Computed values

Crystal & System & Method & Remark & Result \\
\hline
elementary step CH3OH* ⟶ CH2OH* + H* on an Ir(211) surface precovered with hexafluoroacetylacetonate at 1.6 nm⁻² & 1.82 nm² cell, hfac: hexafluoroacetylacetonate & rev-vdW-DF2 & - & C–H distance in the transition state, breaking bond 1.43 Å; ν_imag of the transition state (magnitude, slab frozen) 734 cm^-1; net charge on the adsorbate at the saddle point (Bader partitioning) 0.15 e; ΔZPE‡ (forward) -0.15 eV \\
CH3OH(a) → CH2OH(a) + H(a) on Ru(10-15) precovered with 2.2 trimethylenemethane/nm² & 1.35 nm² cell, tmm: trimethylenemethane & rev-vdW-DF2 & the layer has a lower arrangement that the search missed; the barrier may be far too high, as the path may not begin at the reactant's lowest pose; counts from the reactant's rearranged layer; the top may be too high, as its layer is in a higher form than the reactant's; the search may have missed a lower arrangement of the layer & C–H distance in the transition state, breaking bond 1.42 Å; ν_imag of the transition state (magnitude, slab frozen) 850 cm^-1; net charge on the adsorbate at the saddle point (Bader partitioning) -0.15 e; ΔZPE‡ (forward) -0.15 eV \\
reaction Rh(EtCp)(cod)* → Rh(cyclo[CH2CH2CHCHCH2CHCHCH])(EtCp)* + H* on Rh(111) precovered with 10.2 H per nm² & 1.57 nm² cell, cod: 1,5-cyclooctadiene & rev-vdW-DF2 & - & C–H distance in the transition state, breaking bond 1.56 Å; ν_imag of the transition state (magnitude, slab frozen) 876 cm^-1; net charge on the adsorbate at the saddle point (Bader partitioning) 0.21 e; ΔZPE‡ (forward) -0.16 eV \\
the reaction Mo(PhMe)2* + O* → Mo(cyclo[C(CH2)CHCHCHCHCH])(PhMe)* + OH* on Mo(110) precovered with 9.1 O per nm² & 1.75 nm² cell & rev-vdW-DF2 & the barrier may be too high, as the path starts above the reactants' lowest state & C–H distance in the transition state, breaking bond 1.35 Å; H-O separation at the saddle point for the nascent bond 1.26 Å; ν_imag of the transition state (magnitude, slab frozen) 1198 cm^-1; net charge on the adsorbate at the saddle point (Bader partitioning) -1.24 e; ΔZPE‡ (forward) -0.23 eV \\